Formula & Space group & System & Functional & Remark & Result \\
\hline
B1 MgO with 4 substitutional Be on the Mg sublattice per 16-formula-unit supercell & - & one quasi-random cell, (001) film clamped to the lattice of TiN, space group P1, pseudocubic axes a ≤ b, single domain at 0 K and fixed strain & GGA-PBEsol & not checked against measurements; r2SCAN+rVV10 misses the rise in permittivity seen in real (Be,Mg)O films & large-signal out-of-plane permittivity over ±1 MV/cm 10.0; out-of-plane induced polarization at 1 MV/cm 0.80 μC/cm2; capacitive energy density at 1 MV/cm (E ⊥ film plane) 0.40 J/cm³ \\
a-WO$_3$ with 4.1 OH/nm² (W native oxide model) & - & reaction Ru(PhEt)(Et-chd) → C16H21Ru* + H* (by C-H scission; Ru(PhEt)(Et-chd) = (1-ethyl-1,4-cyclohexadiene)(ethylbenzene)ruthenium), in-plane cell area 1.46 nm² & optB88-vdW//r2SCAN+rVV10 & not checked against measurements; one patch of a glass that a learned potential made; the path runs on past a lower product & final-state energy with products adsorbed, relative to reactants at infinite separation -0.10 eV \\
otherwise uncovered (110) surface of AlAs & - & reaction PH3(g) + CH3* → PH2* + CH4(g) (exchange with a surface group; the molecule's H atom bonds to the surface group's C atom, and the rest of the molecule stays on the surface) at a surface Al atom, adjacent As-H group, surface supercell of 1.36 nm² & RPBE//r2SCAN+rVV10 & not checked against measurements & forward reaction barrier from the adsorbed state 1.16 eV; apparent barrier referenced to separated reactants 0.68 eV; activation energy of the reverse reaction starting from the adsorbed products 1.04 eV \\
RhSn2 & Cmce & r2SCAN structure, axes b < c < a & r2SCAN + SOC & - & ballistic conductance per unit area across the (111) plane 0.363 ×10¹⁵ S/m² \\
tungsten disilicide & I4/mmm, no. 139 & glide on (110) with slip vector 1/2[1$\bar{1}$1], d = 2.27 Å between the atomic planes on either side of the cut & PBEsol on r2SCAN geometries & not checked against measurements & γ$_{us}$ (normal and lateral relaxation) 2042 mJ/m² \\
BPSG with an atomic ratio B:P:Si = 3:2:14 (modeled as Si$_{28}$B$_6$P$_4$O$_{75}$) & - & reaction B-O + HCl → B-Cl + H-O of one molecule with one B-O bond, post-reaction structure for one representative 1.36 Å bond, target B linked to 3 O, leaving-group O linked to 1 B and 1 Si at 137° to that bond & r2SCAN+rVV10 & the glass is a bond-switching model; the attacked bond doesn't fully break & distance of the departing oxygen atom from the attacked boron atom 1.57 Å; B(attacked)–Cl(molecule) distance 1.94 Å; separation between the incoming molecule's Cl and the transferred H 2.71 Å; distance between the leaving-group oxygen and the transferring hydrogen 1.03 Å \\
electron-impact ion-pair formation from gas-phase RhOF giving RhF⁺ and O⁻ & - & - & B2GP-PLYP-D3(BJ)//ωB97X-D3(BJ) & not checked against measurements & E$_{th}$ (thermochemical, 0 K) 12.12 eV \\
bare NiAl(110) & - & C atom (in CH3Cl2Si; bonded to 3 H and Si) of reacted SiMeCl3 (split into CH3Cl2Si (on Ni) and Cl (on Al and Ni)), coverage 1.08 per nm² & RPBE ΔSCF on r2SCAN+rVV10 geometries & not checked against measurements; other products may be lower & core-level C 1s binding-energy shift (relative to C bonded to 3 H and Si in gaseous SiMeCl3, after adding the adsorbate-free surface's work function) -2.18 eV \\
aqueous cleavage of the Ge-Ge bond of Ge(OGeH3)3-GeH3 (a cluster model of germanium under its native oxide) by water & - & pure water, 3 explicit water molecules added, via the associative pathway & B3LYP-D4/C-PCM & this method missed its lab check; ωB97M-V's barriers for Ge and SiGe are far above those from measured etch rates & rise in G at 25 °C evaluated between the same two points as the ωB97M-V barrier 160.9 kJ mol⁻¹ \\
chlorinated (0001) face of α-phase Al$_2$O$_3$ with surface densities of 5.1 nm⁻² for terminal Cl and 5.1 nm⁻² for μ-OH & - & etch step *AlCl + *OH + HF(g) + HF(g) → *AlCl-F + HF(g) + H2O(g) (HF turning OH into H2O, with a second HF as the proton's relay), A$_{cell}$ = 1.37 nm² & transition-state theory on HSE06-D3(BJ)//r2SCAN+rVV10 & not checked against measurements & decadic logarithm of the barrier-crossing rate constant in s⁻¹ from the adsorbed state at 25 °C -11.5; decadic logarithm of the barrier-crossing rate constant in s⁻¹ from the adsorbed state at 250 °C -1.5; decadic logarithm of the barrier-crossing rate constant in s⁻¹ from the adsorbed state at 600 °C 3.8 \\
amorphous SiO2 with 4.1 OH per nm² & - & W atom (in F5W; bonded to 5 F, and to O of the surface) of reacted WF6 (split into F5W (on O) and F (on Si)), coverage 0.69 per nm² & r2SCAN on r2SCAN+rVV10 geometries & one small patch, and a learned potential made the glass; the surface is metastable, as it has a lower form; other products may be lower & atoms-in-molecules (AIM) charge on W in the ground state 3.38 e \\
bare monoclinic HfO2(-111) & - & ordered monolayer of the phosphonic acid C6H6F9O3P (R-PO(OH)2 → RPO3H* + H*, R = 1H,1H,2H,2H-perfluorohexyl, H* on a surface anion), 2.29 molecules per nm², 1 per cell & BEEF-vdW on rev-vdW-DF2 geometries & this kind of calculation missed its lab check; such changes were mostly too negative; protons moved, so the layer isn't quite the equation's product & work function shift relative to the uncoated surface, from the vacuum potential step in the absence of band bending 0.11 eV \\
ruthenium aluminide & Pm$\bar{3}$m, no. 221 & (210) surface, miscut from (110), not reconstructed, energetically preferred edge in PBEsol at the middle of the chemical potential range, most undercoordinated atom aluminum with 8 neighbors, 0.5 Al atoms per period above the bulk-plus-terrace count & RPBE on rescaled PBEsol geometries & not checked against measurements & γ$_{surf}$ (chemical potentials midway between the pure elements' limits) 1.79 J m-2 \\
the reaction Rh(CH2CHCCH2)* → Rh* + CH2CHCCH2* on Rh(211) & - & - & r2SCAN+rVV10//rev-vdW-DF2 & this method puts whole depositions too far uphill; the slab's lower magnetic state isn't used & ΔE$_{rxn}$ (species adsorbed separately) 0.20 eV \\
amorphous InGaZnO4 of low density (4.75 g/cm³) & - & In atom (with a share of the trapped electrons; neighbours O at 2.10, 2.14 and 2.21 Å; nearest metal Zn at 2.63 Å; 4.96 Å from the defect) at interstitial H (charge -1; as a hydroxyl; nearest metals Zn at 2.4 Å, In at 2.7 Å, Ga at 3.0 Å, Zn at 3.4 Å and Zn at 4.0 Å) & LAK on r2SCAN geometries & such values missed their lab check, which had only other elements; a learned potential made the glass; metals trap two of the electrons, and in HSE06 such forms are almost never as stable as charge +1; includes a lasting rearrangement of the glass & ¹¹⁵In NQCC (C_Q) -332 MHz; quadrupolar asymmetry parameter η$_Q$ 0.23 \\
substitutional F on the O site in amorphous Ga-Zn-O (Ga:Zn = 1:5) & - & on a fourfold-coordinated O site with Zn neighbors at 1.93, 1.95, 1.95 and 2.02 Å in the defect-free host & r²SCAN & a learned potential made the glass; not checked against measurements; one site in one model; the ion has left its site, so it's more like an interstitial near a neutral vacancy & trap depth E$_c$ − E$_t$ (-1/+1) -0.34 eV \\